Calculated properties

Within DFT (r2SCAN), Cd substituting for Al in LuAlO3 [R3c] (12.5% Cd) is found to have a total spin magnetic moment of the cell of 1 Bohr magnetons and a maximum spin magnetic moment on a single atom of 0.092 Bohr magnetons.

Within DFT (PBEsol), NaLi3Ge8N12 [Cm] is found to have a calculated bandgap energy of 2.69 eV.

A (0001) slab of Li5Sn2 [R-3m] (t_film = 13.2 Å) was studied in PBE+SOC, where its workfunction equals 3.41 eV.

Rh_Pt in TiPtSe4 [P-3m1] (substituted fraction x = 1/6) was studied in PBE+D3(BJ), where its energy of substitution equals -0.18 eV.

FeCoNi [I4mm] was studied in DFT (PBEsol), where its lattice constant a equals 2.452 Å, its lattice parameter c equals 10.64 Å, its density equals 9.003 g/cc, its average nearest-neighbor distance equals 2.451 Å and its separation of the closest pair of atoms equals 2.450 Å.

GeBiSbSe4 [R3m] was studied in rev-vdW-DF2, where its lattice constant a equals 4.065 Å and its lattice parameter c equals 39.00 Å.

Within rSCAN, K_Ba in fluorite-type barium chloride (25% K-doped) is found to have a calculated largest energy gap near the Fermi level of 5.877 eV and a calculated energy separation between the highest filled and lowest empty states of 0.000 eV.

cubic zinc sulfide was studied in DFT (PBEsol), where its highest Γ-point phonon frequency of the simulation cell equals 323.3 cm^-1.

Ta_i⁰ in WTaS3Se [P3m1] (supercell size: 24 atoms, reference: pure elements) was studied in PET-MAD-S 1.6 (machine-learned potential) (remark: doubtful: it includes the strain energy of another functional's geometry), where its formation energy equals -0.82 eV.

A (11-20) slab of WC-type tantalum nitride (t_film = 10.2 Å) was studied in DFT (LDA), where its workfunction equals 4.67 eV. In the lab, TaN (phase not stated) shows a work function of 4.3 eV (film, approximate, gate metal).

Within HSE06+D3(BJ), Sc3AlN4 [C2/m] is found to have a calculated largest energy gap near the Fermi level of 1.334 eV and a calculated energy separation between the highest filled and lowest empty states of 1.334 eV.

Within DFT (PBEsol), a neutral H interstitial in trigonal Se [P3221] (27-atom cell) is found to have a maximum change in position of a host atom of 0.320 Å.